Compound & Symmetry & System & Method & Energy relative to the unstrained cell [meV/atom] & Mean in-plane stress, positive in tension [GPa] \\
\hline
Cu$_2$CdGeS$_2$Se$_2$ & Fmm2 & ε$_{biax}$ = -1.2% in the (001) plane & LDA & 1.642 & -1.063 \\